DFT results

[r2SCAN+SOC] Sn4Sr4O11 (space group No. 6), p-type carriers (remark: The undoped crystal's own electrons and holes change the coefficient by 10 μV/K or more up to 10¹⁹ per cm³ at 600 K and up to 10²⁰ at 900 K, and the second set's often at heavier doping and lower temperature too. Those values, of which some even have their sign reversed, hang on the gap, and on giving electrons and holes the same relaxation time. r2SCAN usually makes a gap too narrow. HSE06 gives these bands a gap of 0.64 eV): Seebeck coefficient (1e+18 cm⁻³ doping, 600 K) = -122 uV/K, Seebeck coefficient (1e+19 cm⁻³ doping, 600 K) = 271 uV/K, Seebeck coefficient (1e+20 cm⁻³ doping, 600 K) = 232 uV/K, Seebeck coefficient (1e+21 cm⁻³ doping, 600 K) = 66 uV/K
[r2SCAN+SOC] Be4TeO7 (space group F-43m), holes: Seebeck coefficient (1e+18 cm⁻³ doping, 600 K) = 816 uV/K, Seebeck coefficient (1e+19 cm⁻³ doping, 600 K) = 618 uV/K, Seebeck coefficient (1e+20 cm⁻³ doping, 600 K) = 420 uV/K, Seebeck coefficient (1e+21 cm⁻³ doping, 600 K) = 225 uV/K
[r2SCAN+SOC] Zn2CdTe3 (space group No. 9), CB electrons: Seebeck coefficient (1e+18 cm⁻³ doping, 600 K) = -300 uV/K, Seebeck coefficient (1e+19 cm⁻³ doping, 600 K) = -130 uV/K, Seebeck coefficient (1e+20 cm⁻³ doping, 600 K) = -63 uV/K
[HSE06+SOC] Li2Cs2GeO4 (space group No. 2), p-type carriers (remark: The holes are so heavy that they may hop rather than move in bands, which the calculation assumes): Seebeck coefficient (1e+18 cm⁻³ doping, 600 K) = 776 uV/K, Seebeck coefficient (1e+19 cm⁻³ doping, 600 K) = 578 uV/K, Seebeck coefficient (1e+20 cm⁻³ doping, 600 K) = 380 uV/K, Seebeck coefficient (1e+21 cm⁻³ doping, 600 K) = 185 uV/K